## wolframite-type WZnO4
GGA-PBE results
calculated energy gap: 2.9 eV

## RbScHf2O6 (P3m1)
r2SCAN+rVV10 results
calculated energy gap: 4.2 eV

## LuLiS2 (R-3m)
r2SCAN+rVV10 results
calculated energy gap: 2.3 eV

## Fe2Na3O5 (P1)
r2SCAN+U results
calculated energy gap: 0.7 eV

## V3Ni3S8 (Cm)
r²SCAN results
calculated energy gap: 0.0 eV

## ZnB2P2S (Cc)
r2SCANh results
calculated energy gap: 2.3 eV

## Al2CaTe4 (I-4)
HSEsol results
calculated energy gap: 3.0 eV

## Al3In2P5 (I-4m2)
HSE results
calculated energy gap: 2.2 eV